Relaxed structures from a DFT study of Si on Zn's site next to a vacancy of O in ZnO (P63mc)

They can include metastable forms and reference structures, such as a clean host or a free molecule. Learned potentials proposed many of the starting structures, and made any amorphous part.

A periodic cell (O69SiZn69, charge +2), relaxed in HSE06:
139
Lattice="0 11.2078 -5.2115 8.0885 -8.4059 -5.2115 -8.0885 -8.4059 -5.2115" pbc="T T T"
O 0.041 -9.233 -13.648
O 0.077 -3.805 -13.631
Zn 0.266 -7.319 -13.04
Zn 1.618 -4.966 -13.031
Zn -1.578 -4.688 -13.005
Zn -3.2 -1.906 -13.033
Zn 0.036 -1.925 -12.995
Zn 3.2 -1.925 -12.996
O -3.215 -7.461 -11.062
O -3.283 -1.805 -11.056
O 0.035 -13.147 -11.047
O -1.583 -10.297 -11.045
O 1.618 -10.3 -11.038
O 0.006 -7.473 -11.039
O 3.231 -7.474 -11.037
O 1.618 -4.67 -11.028
O -1.632 -4.643 -11.036
O -0.004 -1.855 -11.011
O 3.239 -1.855 -11.011
O -1.689 0.944 -11.045
O 1.618 0.926 -11.004
O 4.925 0.944 -11.045
O -5.082 1.064 -11.042
Zn -0.019 -14.969 -10.358
Zn -1.579 -12.163 -10.417
Zn 1.618 -12.152 -10.394
Zn 0.021 -9.326 -10.413
Zn -1.587 -6.523 -10.433
Zn 1.619 -6.539 -10.397
Zn -3.24 -3.696 -10.424
Zn 0.011 -3.743 -10.421
Zn 3.225 -3.743 -10.421
Zn -4.891 -0.937 -10.374
Zn -1.631 -0.929 -10.419
Zn 1.618 -0.938 -10.365
Zn 4.867 -0.929 -10.419
Zn -3.253 1.9 -10.375
Zn -0.026 1.858 -10.429
Zn 3.262 1.858 -10.43
Zn 6.488 1.9 -10.374
O -3.2 -9.329 -8.463
O -4.823 -6.511 -8.472
O -6.471 -3.704 -8.45
O -1.659 4.647 -8.454
O 1.618 4.645 -8.461
O 4.895 4.647 -8.454
O -1.587 -12.173 -8.432
O 1.618 -12.157 -8.421
O 0.01 -9.346 -8.426
O 3.225 -9.347 -8.425
O -1.617 -6.525 -8.447
O 1.618 -6.542 -8.42
O 4.853 -6.524 -8.447
O -3.255 -3.686 -8.445
O -0.01 -3.736 -8.429
O 3.246 -3.736 -8.429
O 6.491 -3.686 -8.445
O -1.651 -0.921 -8.438
O 4.887 -0.921 -8.437
O -4.894 -0.827 -8.437
O -3.349 1.85 -8.436
O 6.584 1.849 -8.435
O -0.042 1.862 -8.442
O 3.278 1.862 -8.442
O -4.929 4.601 -8.42
O 1.618 -0.929 -8.331
Zn -4.702 -10.37 -8.006
Zn -0.063 -1.881 -7.851
Zn 3.298 -1.882 -7.851
Zn 1.618 1.005 -7.868
Zn -1.575 -10.302 -7.816
Zn 1.618 -10.291 -7.788
Zn 4.811 -10.302 -7.816
Zn -3.209 -7.456 -7.827
Zn -0.002 -7.471 -7.819
Zn 3.239 -7.471 -7.82
Zn -1.647 -4.655 -7.833
Zn 1.618 -4.674 -7.835
Zn 4.883 -4.655 -7.833
Zn -4.85 -4.624 -7.812
Zn -6.471 -1.833 -7.793
Zn -3.296 -1.809 -7.811
Zn 6.532 -1.809 -7.811
Zn -1.696 0.951 -7.83
Zn 4.93 0.95 -7.83
Zn -5.119 1.087 -7.827
Zn -3.274 3.718 -7.794
Zn -0.02 3.741 -7.839
Zn 3.256 3.741 -7.839
Zn -1.653 6.5 -7.822
Zn 1.617 6.493 -7.835
Si -6.47 -9.34 -6.157
O -3.274 -7.489 -5.855
O 6.51 -7.49 -5.854
O -1.638 0.944 -5.85
O -0.002 3.771 -5.856
O 3.237 3.771 -5.856
O 1.618 6.571 -5.862
O -6.471 -7.736 -5.827
O -0.02 -7.483 -5.835
O 3.256 -7.483 -5.835
O -4.888 -4.741 -5.836
O -1.655 -4.683 -5.846
O 1.618 -4.687 -5.846
O 4.891 -4.683 -5.846
O -3.27 -1.892 -5.833
O -0.026 -1.876 -5.8
O 3.263 -1.876 -5.8
O 1.618 0.972 -5.816
O -3.221 3.763 -5.825
O -1.57 6.6 -5.844
O 0.229 9.47 -5.831
Zn 1.618 -0.926 -5.685
Zn -0.016 -3.792 -5.266
Zn 3.252 -3.792 -5.266
Zn -1.681 -0.916 -5.255
Zn 4.917 -0.915 -5.255
Zn -0.047 1.909 -5.266
Zn 3.283 1.909 -5.265
Zn 1.618 -6.569 -5.235
Zn -1.634 -6.549 -5.223
Zn 4.87 -6.549 -5.224
Zn -3.274 -3.757 -5.205
Zn -4.873 -0.921 -5.201
Zn -3.265 1.883 -5.221
Zn -1.613 4.71 -5.212
Zn 1.618 4.683 -5.22
Zn 0.039 7.469 -5.162
Zn -4.835 -6.564 -5.147
O -0.005 -3.783 -3.26
O 3.241 -3.783 -3.261
O -1.652 -0.924 -3.252
O -0.03 1.895 -3.262
O -3.266 -3.768 -3.221
Zn -0.151 -1.964 -2.793
Zn 1.618 1.115 -2.788
O 1.618 -0.934 -2.642
Zn -1.644 0.949 -2.616
Zn -0.003 3.782 -2.601

A periodic cell (O69SiZn69, charge +4), relaxed in HSE06:
139
Lattice="0 11.2078 -5.2115 8.0885 -8.4059 -5.2115 -8.0885 -8.4059 -5.2115" pbc="T T T"
O 0.018 -9.349 -13.673
O -0.005 -3.727 -13.655
Zn -1.626 -4.66 -12.997
Zn -3.216 -1.892 -13.035
Zn -0.027 -1.811 -12.996
Zn 3.262 -1.81 -12.996
Zn -0.339 -7.684 -12.87
Zn 1.618 -4.253 -12.859
O 0.028 -13.129 -11.053
O -1.58 -10.282 -11.06
O -3.203 -7.46 -11.07
O -3.265 -1.818 -11.054
O 1.618 -10.294 -11.039
O 0.008 -7.478 -11.028
O 3.228 -7.479 -11.028
O -1.615 -4.654 -11.039
O 1.618 -4.665 -11.018
O 0.003 -1.866 -11.018
O 3.233 -1.865 -11.018
O -1.676 0.938 -11.038
O 1.618 0.912 -11.005
O 4.912 0.938 -11.038
O -5.09 1.068 -10.958
Zn -0.029 -14.956 -10.403
Zn -1.592 -12.156 -10.425
Zn 1.618 -12.159 -10.4
Zn 0.023 -9.372 -10.364
Zn -1.619 -6.504 -10.384
Zn 1.618 -6.536 -10.399
Zn -3.242 -3.71 -10.439
Zn -0.027 -3.724 -10.366
Zn 3.263 -3.724 -10.366
Zn -4.884 -0.955 -10.422
Zn -1.626 -0.93 -10.414
Zn 1.618 -0.94 -10.352
Zn 4.861 -0.93 -10.414
Zn -3.241 1.901 -10.412
Zn -0.013 1.864 -10.438
Zn 3.248 1.864 -10.438
Zn 6.476 1.901 -10.412
O -3.21 -9.316 -8.457
O -4.823 -6.534 -8.465
O -3.236 -3.753 -8.462
O 6.471 -3.753 -8.462
O -6.471 -3.742 -8.457
O -4.871 -0.943 -8.461
O -3.257 1.879 -8.454
O -0.006 1.882 -8.454
O 3.241 1.882 -8.454
O 6.493 1.878 -8.454
O -1.637 4.664 -8.45
O 1.618 4.66 -8.456
O 4.873 4.664 -8.45
O 1.618 -12.16 -8.424
O -1.627 -12.128 -8.446
O 0.014 -9.347 -8.41
O 3.222 -9.347 -8.41
O -1.602 -6.541 -8.433
O 1.618 -6.538 -8.447
O 4.838 -6.54 -8.433
O -0.006 -3.74 -8.408
O 3.241 -3.74 -8.408
O -1.647 -0.926 -8.431
O 4.883 -0.926 -8.431
O -4.848 4.679 -8.443
O 1.618 -0.933 -8.325
Zn -4.714 -10.352 -8.024
Zn 1.618 0.997 -7.853
Zn -1.593 -10.272 -7.803
Zn 1.618 -10.293 -7.77
Zn 4.829 -10.272 -7.803
Zn -3.204 -7.453 -7.816
Zn 0.014 -7.472 -7.802
Zn 3.222 -7.473 -7.802
Zn -1.627 -4.682 -7.805
Zn 1.618 -4.682 -7.808
Zn 4.862 -4.682 -7.805
Zn -4.85 -4.65 -7.82
Zn -6.471 -1.902 -7.786
Zn -3.229 -1.924 -7.82
Zn -0.052 -1.885 -7.827
Zn 3.287 -1.885 -7.826
Zn 6.464 -1.925 -7.819
Zn -1.58 0.945 -7.833
Zn 4.815 0.945 -7.833
Zn -3.227 3.746 -7.786
Zn -0.005 3.753 -7.835
Zn 3.24 3.753 -7.835
Zn -1.637 6.514 -7.824
Zn 1.618 6.498 -7.833
Zn -4.514 0.722 -7.658
Si -6.471 -9.34 -6.112
O -1.65 0.946 -5.859
O -0.006 3.757 -5.855
O 3.241 3.757 -5.855
O 1.618 6.554 -5.858
O -3.261 -7.484 -5.847
O -0.012 -7.48 -5.833
O 3.247 -7.48 -5.833
O 6.497 -7.484 -5.847
O -4.882 -4.723 -5.842
O -1.647 -4.679 -5.833
O 1.618 -4.685 -5.834
O 4.882 -4.679 -5.833
O -3.273 -1.876 -5.848
O -0.028 -1.873 -5.785
O 3.264 -1.873 -5.784
O 1.618 0.966 -5.805
O -3.238 3.752 -5.828
O -1.588 6.588 -5.843
O -6.471 -7.746 -5.741
Zn 1.618 -0.929 -5.674
O 0.238 9.474 -5.746
Zn -0.046 1.902 -5.257
Zn 3.281 1.902 -5.257
Zn -4.825 -6.55 -5.191
Zn 1.618 -6.564 -5.22
Zn -1.619 -6.545 -5.216
Zn 4.854 -6.545 -5.216
Zn -3.262 -3.751 -5.214
Zn -0.011 -3.79 -5.249
Zn 3.246 -3.79 -5.249
Zn -4.877 -0.967 -5.152
Zn -1.679 -0.914 -5.249
Zn 4.915 -0.914 -5.248
Zn -3.233 1.903 -5.173
Zn -1.611 4.697 -5.227
Zn 1.618 4.665 -5.227
Zn 0.032 7.451 -5.21
O -0.03 1.871 -3.254
O 0.005 -3.765 -3.244
O 3.231 -3.765 -3.243
O -3.226 -3.722 -3.235
O -1.642 -0.91 -3.247
Zn -0.139 -1.946 -2.813
Zn 1.618 1.092 -2.81
O 1.618 -0.933 -2.591
Zn -1.648 0.952 -2.604
Zn -0.003 3.756 -2.609

A periodic cell (O69SiZn69, charge +3, net moment 1 μB), relaxed in HSE06:
139
Lattice="0 11.2078 -5.2115 8.0885 -8.4059 -5.2115 -8.0885 -8.4059 -5.2115" pbc="T T T"
O 0.033 -9.286 -13.671
O 0.038 -3.771 -13.653
Zn 0.011 -7.474 -12.974
Zn -1.606 -4.671 -13.012
Zn 1.618 -4.663 -12.963
Zn -3.206 -1.898 -13.043
Zn 0.013 -1.876 -13.004
Zn 3.223 -1.876 -13.004
O 0.032 -13.137 -11.06
O -1.581 -10.291 -11.059
O -3.209 -7.461 -11.072
O -3.273 -1.812 -11.064
O -1.682 0.941 -11.051
O 4.918 0.941 -11.051
O 1.618 -10.296 -11.05
O 0.009 -7.474 -11.036
O 3.228 -7.475 -11.035
O 1.618 -4.67 -11.025
O -1.623 -4.648 -11.047
O 0 -1.859 -11.022
O 3.236 -1.859 -11.022
O 1.618 0.92 -11.013
O -5.085 1.067 -11.01
Zn -0.025 -14.962 -10.393
Zn -1.584 -12.16 -10.429
Zn 1.618 -12.154 -10.406
Zn 0.021 -9.35 -10.398
Zn -1.605 -6.513 -10.418
Zn 1.619 -6.537 -10.394
Zn -3.241 -3.702 -10.438
Zn -0.008 -3.73 -10.403
Zn 3.245 -3.73 -10.403
Zn -4.888 -0.948 -10.409
Zn -1.628 -0.929 -10.425
Zn 1.618 -0.938 -10.366
Zn 4.864 -0.929 -10.425
Zn -3.244 1.902 -10.405
Zn -0.02 1.86 -10.44
Zn 3.256 1.86 -10.44
Zn 6.48 1.902 -10.405
O -3.203 -9.324 -8.468
O -4.822 -6.522 -8.477
O -6.47 -3.724 -8.464
O -3.246 -3.711 -8.46
O 6.483 -3.711 -8.46
O -4.886 -0.88 -8.459
O -3.307 1.866 -8.455
O -0.029 1.869 -8.453
O 3.265 1.869 -8.453
O 6.544 1.865 -8.455
O -1.646 4.656 -8.462
O 1.618 4.65 -8.467
O 4.883 4.656 -8.462
O -1.601 -12.156 -8.446
O 1.618 -12.156 -8.433
O 0.012 -9.345 -8.428
O 3.224 -9.346 -8.428
O -1.609 -6.53 -8.45
O 1.618 -6.539 -8.434
O 4.846 -6.529 -8.45
O -0.007 -3.737 -8.429
O 3.243 -3.737 -8.429
O -1.648 -0.924 -8.444
O 4.884 -0.923 -8.444
O -4.89 4.635 -8.442
O 1.618 -0.931 -8.336
Zn -4.707 -10.36 -8.02
Zn 1.618 1.002 -7.87
Zn -1.581 -10.291 -7.819
Zn 1.618 -10.291 -7.788
Zn 4.818 -10.291 -7.819
Zn -3.205 -7.455 -7.833
Zn 0.004 -7.472 -7.817
Zn 3.233 -7.472 -7.817
Zn -1.638 -4.664 -7.829
Zn 1.618 -4.675 -7.827
Zn 4.875 -4.664 -7.828
Zn -4.847 -4.636 -7.826
Zn -6.47 -1.872 -7.801
Zn -3.266 -1.855 -7.822
Zn -0.057 -1.882 -7.848
Zn 3.294 -1.882 -7.848
Zn 6.502 -1.855 -7.822
Zn -4.863 0.932 -7.761
Zn -1.647 0.946 -7.838
Zn 4.883 0.946 -7.838
Zn -3.246 3.735 -7.8
Zn -0.012 3.745 -7.846
Zn 3.249 3.745 -7.846
Zn -1.646 6.508 -7.832
Zn 1.618 6.495 -7.845
Si -6.47 -9.339 -6.143
O -3.266 -7.485 -5.861
O 6.502 -7.485 -5.861
O -1.643 0.945 -5.861
O -0.005 3.764 -5.864
O 3.241 3.764 -5.864
O -1.579 6.594 -5.853
O 1.618 6.561 -5.871
O -6.47 -7.74 -5.794
O -0.016 -7.483 -5.841
O 3.252 -7.483 -5.841
O -4.885 -4.732 -5.848
O -1.651 -4.68 -5.849
O 1.618 -4.686 -5.846
O 4.887 -4.68 -5.849
O -3.271 -1.885 -5.847
O -0.027 -1.874 -5.802
O 3.264 -1.874 -5.801
O 1.618 0.97 -5.82
O -3.229 3.758 -5.836
O 0.233 9.472 -5.798
Zn 1.618 -0.927 -5.689
Zn -0.014 -3.79 -5.266
Zn 3.25 -3.789 -5.265
Zn -1.679 -0.915 -5.26
Zn 4.916 -0.915 -5.259
Zn -0.046 1.905 -5.271
Zn 3.282 1.905 -5.27
Zn -4.828 -6.556 -5.181
Zn 1.618 -6.567 -5.236
Zn -1.625 -6.546 -5.229
Zn 4.861 -6.545 -5.229
Zn -3.268 -3.754 -5.217
Zn -4.873 -0.945 -5.187
Zn -3.246 1.893 -5.207
Zn -1.612 4.705 -5.227
Zn 1.618 4.673 -5.234
Zn 0.036 7.458 -5.198
O -0.001 -3.773 -3.26
O 3.237 -3.774 -3.26
O -1.649 -0.919 -3.257
O -0.03 1.884 -3.266
O -3.252 -3.751 -3.235
Zn -0.145 -1.954 -2.81
Zn 1.618 1.105 -2.805
O 1.618 -0.933 -2.625
Zn -1.647 0.95 -2.621
Zn -0.005 3.77 -2.614
